DFT results

PET-OMAD-S (machine-learned potential) predicts that HfMoNb (P4/nmm) has an average volume per atom of 17.9 Å3/atom.
r²SCAN+D3(BJ) gives monoclinic CH₅NO₂ (Pc, #7) (under an applied pressure of 4 GPa) an average volume per atom of 7.2 Å3/atom.
r²SCAN gives trigonal CGe₂Si₅ (P3m1, #156) (under an applied pressure of 6 GPa) an average volume per atom of 17.2 Å3/atom.
SOGGA11 gives monoclinic O₆Sb₂Sn (C2/c, #15) (-1.6% (001) biaxial strain) an average volume per atom of 13.0 Å3/atom.
r²SCAN predicts that Ca2AlNS2 (Cmc21) has an average volume per atom of 21.2 Å3/atom.
PET-OMat-S (machine-learned potential) gives rhombohedral N₂Ni₃Y₃Zn₂ (R-3m, #166) an average volume per atom of 15.9 Å3/atom.
HSE predicts that NaCaIrH6 (P4/nmm) (+0.8% biaxial strain in the (001) plane) has an average volume per atom of 10.8 Å3/atom.
GGA-PBEsol gives triclinic AgAlCu₂Ni₁₂ (P-1, #2) (+1.5% (010) biaxial strain) an average volume per atom of 11.1 Å3/atom.